First-principles data

formula  space group  system  method  remark  result  lab value
CsAlO2  Fd-3m  neutral Al vacancy, 32-atom cell  DFT-PBEsol  -  computed widest gap near the Fermi level 3.685 eV; computed gap between filled and empty levels 0.042 eV  -
high-temperature clinoenstatite (MgSiO3)  C2/c  (001) facet, 9.9 Å film  HSE06@PBE  -  computed band gap 4.77 eV  bulk MgSiO3 (enstatite, Pbca): band gap 8.8 eV (300 K, normal-incidence specular reflectance)
ordered Hg0.5Zn0.5Te(11-20)  R3m  4.4 Å film  DFT (LDA)  -  mean distance to the nearest neighbour 2.589 Å; distance between the film's outermost nuclei 2.909 Å; shortest distance between two atoms 2.532 Å  -
rutile SnO2(110)  P42/mnm  13.5 Å film  rigid-ion Morse (force field)  -  surface energy 1.90 J/m²  -
In5AlAs6  P1  neutral Al-on-As antisite (site 1 of 6), 24-atom cell, from the pure elements  DFT-PBE  doubtful  defect formation energy 1.95 eV  -
vacancy-ordered double perovskite Cs2SnBr6  Fm-3m  -  DFT-PBEsol  -  volume 35.1 Å³ per atom  -
WCoSi  Pnma  (100) surface, 9.0 Å film  PW91  -  work function 4.85 eV  -
MoRu  P-6m2  W at the Mo position, 1 in 18  DFT-r2SCAN  -  substitution energy 0.07 eV  -
ordered Sn0.75Ge0.25SSe  P3m1  ultrathin sheet, 2 layers  vdW-DF-C09  -  computed smallest direct gap 0.510 eV  -
beta-MoTe2  -  ultrathin sheet, 2 layers  PBE+D3(BJ)  doubtful  height between the outermost atoms 10.88 Å; mean spacing of the layers 6.754 Å  -
TiO2  P6422  -  SCAN  -  computed widest gap near the Fermi level 3.861 eV; computed gap between filled and empty levels 3.861 eV  TiO2 (phase not stated): band gap 3.0 eV (bulk)
Al2AsPO8  I-4  -  MACE-MPA-0 (machine-learned potential)  -  elastic constant C44 17.90 GPa; highest zone-centre vibration of the computed cell 1133 cm⁻¹; energy of mixing from AlAsO4 and AlPO4 in the I-4 structure 0.245 meV/atom; Poisson's ratio (Hill average) 0.148; longitudinal speed of sound in a polycrystal 4.687 km/s; transverse speed of sound in a polycrystal 3.013 km/s  -
RuNi3  Pmmn  (100) surface, 4.1 Å film  PET-OMat-S (machine-learned potential)  -  surface energy 2.02 J/m²  -
ordered PbGe0.5Si1.5N4  Pm  -  DFT-PBE  doubtful  hole mass (harmonic mean over directions) 1.591 m_e  -
NaCuCl2  P3m1  -  r²SCAN+D3(BJ)  doubtful  hole mass (harmonic mean over directions) 1.436 m_e  -
HfZrO2STe  P21  -  DFT-r2SCAN  doubtful: it includes the strain energy of another functional's geometry  energy of mixing from Zr2O2STe and Hf2O2STe in the P21 structure 0.471 meV/atom  -
MoTe4Br  P-1  -  HSE06@PBE  -  computed widest gap near the Fermi level 1.076 eV; computed gap between filled and empty levels 1.076 eV  -
ordered AlSe0.5S0.5  -  neutral Al-site vacancy (next to 1 Al and 3 Se) in a sheet, 36-atom cell  DFT-PBEsol  -  height between the outermost atoms 5.027 Å; mean outward shift of the defect site's first shell of neighbours -0.714 Å; largest shift of a host atom 1.081 Å  -
ZnGeTe3  Pm  -  DFT-HSE06  doubtful: the step to a band edge, which was taken from another method's bands, may not hold here  computed band gap 0.32 eV  -
ordered Ga0.75Al0.25N  Pm  O at the N position (site 3 of 4), 1 in 16  DFT-PBE  -  lattice constant a 5.230 Å; lattice constant b 3.209 Å; lattice constant c 5.555 Å; mean distance from the doped site to its 4 nearest neighbours 2.040 Å; change in volume per atom 1.465 %  -
CdHgBr2I2  P-4m2  Te substituting for I, 1 in 8  MACE-MPA-0+D3(BJ) (machine-learned potential)  -  substitution energy 1.77 eV  -
WMoS3Te  -  Ta substituting for W in a sheet, 16.7% Ta  DFT-PBEsol  doubtful  work function 5.88 eV  -
Ta(110)  Im-3m  9.3 Å film  DFT-PBE  -  surface energy 2.32 J/m²  Ta (Im-3m): mean surface energy 2.5 J/m² (at the melting point)
TiGaCl6  R3  -  rVV10  -  volume 23.9 Å³ per atom  -
ordered In0.5Ga0.5S0.5Se0.5  R3m  ultrathin sheet, 3 layers  r²SCAN+D4  doubtful  ionization potential 5.82 eV  -
W2SSe3  P2/m  sheet, 2 layers  GLLB-SC  doubtful  hole mass (harmonic mean over directions) 0.443 m_e  -
RhPd(110)  P4/mmm  11.5 Å film  SevenNet-0 (machine-learned potential)  -  surface energy 1.37 J/m²  -
ordered InP0.5As0.5(110)  I-42d  4.2 Å film  DFT (LDA)  -  ionization potential 5.32 eV  -
MoSSe  P-3m1  sheet, 3 layers  vdW-DF-cx  doubtful  ionization potential 5.31 eV  -
In4GaAlSb6  Pm  Mg at the In position (site 3 of 4), 1 in 8  DFT-r2SCAN  -  computed widest gap near the Fermi level 0.259 eV; computed gap between filled and empty levels 0.000 eV  -
Cu3Au-type Pt3In  -  Cd at the In position, 1 in 8  PW91  -  density of states within about 0.4 eV of the Fermi level 0.683 states/eV per atom  -
Pt3Se4Te2  P3m1  Nb at the Pt position (site 2 of 3), 1 in 12  rev-vdW-DF2  -  density of states within about 0.4 eV of the Fermi level 0.339 states/eV per atom  -